First-principles data

the reaction (Cp)* → cyclo[CCHCHCHCH]* + H* on Rh(111) by rev-vdW-DF2 (remark: not checked against measurements) → surface reaction energy ΔE, each adsorbate in its own cell 0.69 eV